Calculated properties

Within optB88-vdW, lithium arsenide (Fm3̄m, cubic) is found to have a minimum optical phonon frequency ω_min at the Γ point (imaginary modes negative) of 176.6 cm-1.
Within DFT (PBE), a two-dimensional (2D) nanosheet of phosphorus (+1.6% in-plane biaxial strain) is found to have a minimum optical phonon frequency ω_min at the Γ point (imaginary modes negative) of 146.5 cm-1.